Calculated properties

Within HISS, a Ta-on-Hf substitution next to a Ba-on-Hf substitution in monoclinic hafnium(IV) oxide (P2_1/c, no. 14) (spin magnetic moments of 1 and 2 μB in charge states -2 and -3, respectively) (remark: the spin is unsure; the pair isn't bound at some charges; such values missed their lab check) is found to have a relaxation energy (charge -2, from the geometry of charge -3) of 0.92 eV, a Huang Rhys factor (charge -2, from the geometry of charge -3) of 18, an effective phonon energy (charge -2, along the -2/-3 configuration coordinate) of 42 meV, a relaxation energy (charge -3, from the geometry of charge -2) of 0.83 eV, a Huang Rhys factor (charge -3, from the geometry of charge -2) of 17 and an effective phonon energy (charge -3, along the -2/-3 configuration coordinate) of 40 meV.